First-principles data

- Cu4AuLa [#216]: r2SCAN meta-GGA electron-phonon coupling constant λ 0.306, electrons' mean free path at 300 K 7.599 nm
- Zn4As2IBr [#82], under biaxial strain of -0.8% in the (100) plane: r2SCAN meta-GGA energy relative to the unstrained cell 0.542 meV/atom, mean in-plane stress, positive in tension -0.421 GPa